Simulation summary

In experiments on LiGaO2 (orthorhombic, Pna21), the band gap is 5.6 eV. According to G0W0@r2SCAN, LiGaO<sub>2</sub> [P4<sub>1</sub>2<sub>1</sub>2, tetragonal] has a G0W0 onset of fast impact ionisation for electrons of 13.4 eV, a computed G0W0 band gap used for the impact ionization rates of 6.26 eV and a G0W0 electron lifetime at 15 eV above the CBM of 4.18 fs.